DyScSb2 (R-3m) was studied in DFT-r2SCAN, where its ρ(300 K) equals 19.1 μΩ·cm.

Within r2SCAN+rVV10, Sn3SeS2 (Pnma) is found to have a calculated energy band gap of 0.88 eV.

Within r2SCAN+rVV10, Zn4Al2Te5 (I4_1/amd) is found to have a B_0 of 50 GPa.

Within DFT-HSE06, AgIn2AsTe2 (I-4m2) is found to have a calculated E_g^dir of 0.52 eV and a calculated E_g^SOC of 0.32 eV.

Li3B2C6 (Fmm2) was studied in DFT-PBEsol, where its G equals 133 GPa and its Young's modulus E equals 316 GPa.

Within r2SCAN, from the optical spectrum, Tm3Mg11 (Immm) is found to have a Drude plasma frequency of 4.02 eV.

Within DFT-r2SCAN, the (001) surface of AgP3 (I-42d) (remark: may be polar) is found to have a surface energy of 0.61 J m-2.

Within DFT-r2SCAN, Ra6IrPt2 (C2/m) is found to have a volume per atom of 48.2 Å³ per atom.

Within DFT-r2SCAN, Zr5Pb3 (P6_3/mcm) is found to have a ρ_calc of 9.47 g cm⁻³, an E_coh of 4.99 eV/atom and a density of states at the Fermi level of 0.55 per eV per atom.

Within DFT-r2SCAN, NaC6(0001) (R-3m) is found to have a surface energy of 0.15 J m-2.

TiVCo2Sb2 (I-42d) was studied in DFT-r2SCAN, where its G equals 73 GPa and its Young's modulus E equals 188 GPa.

HfBeGa2 (P4/mmm) was studied in DFT-PBEsol, where its magnetization M equals 0.00 Bohr magnetons per atom.